DFT results

W3Cu2Al4 (C2/m), lattice fixed to that of Ti3Cu2Al4 by r²SCAN -> electronic density of states near the Fermi level (within about 0.2 eV) 0.713 states/eV per atom
A15 V3Ge (Pm-3n) by HSE12 -> electronic density of states near the Fermi level (within about 0.2 eV) 0.678 states/eV per atom
InSn2 (I4/mmm) by PBEsol -> electronic density of states near the Fermi level (within about 0.2 eV) 0.513 states/eV per atom, avg. Fermi velocity v_F 11.60 10⁵ m/s, C11 70.30 GPa, C12 34.95 GPa, C13 48.92 GPa, C33 49.20 GPa
TiPtAl2 (P4/mmm), lattice fixed to that of TiNiAl2 by HSE06 -> electronic density of states near the Fermi level (within about 0.2 eV) 0.242 states/eV per atom, avg. Fermi velocity v_F 6.226 10⁵ m/s
Al3Te2Se2 (C2/m), +1.5% biaxial strain in the (100) plane by WC -> electronic density of states near the Fermi level (within about 0.2 eV) 0.224 states/eV per atom, elastic strain energy 3.635 meV/atom, average of the two in-plane principal stresses (tension taken as positive) 1.544 GPa
WC-type molybdenum monocarbide, shear strain of +5.4% between the [0001] and [11-20] directions by LDA -> electronic density of states near the Fermi level (within about 0.2 eV) 0.219 states/eV per atom, avg. Fermi velocity v_F 5.689 10⁵ m/s, elastic strain energy 25.98 meV/atom, shear stress 15.22 GPa
BaMg2LaFe (P4/mmm), +2% (001) biaxial strain, out-of-plane dimension fixed by PBEsol -> electronic density of states near the Fermi level (within about 0.2 eV) 0.948 states/eV per atom, elastic strain energy 4.981 meV/atom, average of the two in-plane principal stresses (tension taken as positive) 1.405 GPa
Hf4N3 (C2/m), -3% (001) biaxial strain, out-of-plane dimension fixed by AM05 -> electronic density of states near the Fermi level (within about 0.2 eV) 0.326 states/eV per atom
In5N2As3 (R3m) by SCAN -> electronic density of states near the Fermi level (within about 0.2 eV) 0.094 states/eV per atom
MnCu5Sb (P4/mmm) by HSE06 -> electronic density of states near the Fermi level (within about 0.2 eV) 0.270 states/eV per atom, near-E_F spin polarization -5.94 %, maximum atom-resolved spin moment 4.235 Bohr magnetons
Nb2ZrSeTe5 (P3m1), (0001) biaxial strain, ε = +1.2% by r2SCAN+D3(BJ) -> electronic density of states near the Fermi level (within about 0.2 eV) 0.634 states/eV per atom, elastic strain energy 2.597 meV/atom, average of the two in-plane principal stresses (tension taken as positive) 1.241 GPa
Zr4SnC2Se (P-6m2) by mBEEF -> electronic density of states near the Fermi level (within about 0.2 eV) 0.348 states/eV per atom